DFT results

Li3In2(10-11) slab in No. 166, 11.7 Å film | DFT (PBEsol) | surface formation energy: 0.78 J/m^2
Mg2CoAs2O8 in No. 2 | DFT (PBEsol) | volume per atom: 12.1 A^3/atom